DFT results

When CaThN2 in No. 141 is calculated with r2SCAN + SOC, the spin splitting ΔEVB is 0.00 meV, the spin-splitting coefficient αVB is 0.00 eV Å, the SOC-induced conduction-band spin splitting is 0.00 meV and the conduction-band spin-splitting coefficient α is 0.00 eV Å. We ran r2SCAN + SOC on CsBaVS4 in Pnma and found that its spin splitting ΔEVB is 0.00 meV, its spin-splitting coefficient αVB is 0.00 eV Å, its SOC-induced conduction-band spin splitting is 0.00 meV and its conduction-band spin-splitting coefficient α is 0.00 eV Å. We ran r2SCAN + SOC on OsBeSi in No. 107 and found that its spin splitting ΔEVB is 77 meV and its SOC-induced conduction-band spin splitting is 51 meV. We ran r2SCAN + SOC on RbLaTe2O8 in C2/c and found that its spin splitting ΔEVB is 0.00 meV, its spin-splitting coefficient αVB is 0.00 eV Å, its SOC-induced conduction-band spin splitting is 0.00 meV and its conduction-band spin-splitting coefficient α is 0.00 eV Å. When BiAlCl6 in No. 14 is calculated with r2SCAN + SOC, the spin splitting ΔEVB is 0.00 meV, the spin-splitting coefficient αVB is 0.00 eV Å, the SOC-induced conduction-band spin splitting is 0.00 meV and the conduction-band spin-splitting coefficient α is 0.00 eV Å. When Na3PbIn3O8 in No. 166 is calculated with r2SCAN + SOC, the spin splitting ΔEVB is 0.00 meV, the spin-splitting coefficient αVB is 0.00 eV Å, the SOC-induced conduction-band spin splitting is 0.00 meV and the conduction-band spin-splitting coefficient α is 0.00 eV Å. We ran r2SCAN + SOC on Rb6BaI8 in No. 225 and found that its spin splitting ΔEVB is 0.00 meV, its spin-splitting coefficient αVB is 0.00 eV Å, its SOC-induced conduction-band spin splitting is 0.00 meV and its conduction-band spin-splitting coefficient α is 0.00 eV Å. We ran r2SCAN + SOC on β-calcium tetrahydroborate in No. 84 and found that its spin splitting ΔEVB is 0.00 meV, its spin-splitting coefficient αVB is 0.00 eV Å, its SOC-induced conduction-band spin splitting is 0.00 meV and its conduction-band spin-splitting coefficient α is 0.00 eV Å. We ran r2SCAN + SOC on ferroelectric perovskite cadmium titanium oxide in No. 33 and found that its spin splitting ΔEVB is 0.00 meV, its SOC-induced conduction-band spin splitting is 0.00 meV and its conduction-band spin-splitting coefficient α is 0.09 eV Å. We ran r2SCAN + SOC on MgAl2B28 in Cm and found that its spin splitting ΔEVB is 0.00 meV and its SOC-induced conduction-band spin splitting is 0.00 meV. When GaTa2F11 in No. 72 is calculated with r2SCAN + SOC, the spin splitting ΔEVB is 0.00 meV, the spin-splitting coefficient αVB is 0.00 eV Å, the SOC-induced conduction-band spin splitting is 0.00 meV and the conduction-band spin-splitting coefficient α is 0.00 eV Å. When NaIO2F2 in No. 63 is calculated with r2SCAN + SOC, the spin splitting ΔEVB is 0.00 meV, the spin-splitting coefficient αVB is 0.00 eV Å, the SOC-induced conduction-band spin splitting is 0.00 meV and the conduction-band spin-splitting coefficient α is 0.00 eV Å.